tetragonal Cd5Tl2Te8 (space group I-4m2, tetragonal) was studied in r²SCAN+rVV10, where its total magnetic moment per atom equals 0.0 Bohr magnetons per atom.

Within r²SCAN+rVV10, Sc6Ge7Br (space group Cmcm) is found to have a total magnetic moment per atom of 0.0 Bohr magnetons per atom.

tetragonal ordered In0.8Al0.2N (space group I-4, tetragonal) was studied in r²SCAN, where its total magnetic moment per atom equals 0.0 Bohr magnetons per atom.

Within GGA-PBEsol, ZnS (space group P6422) is found to have a total magnetic moment per atom of 0.0 Bohr magnetons per atom.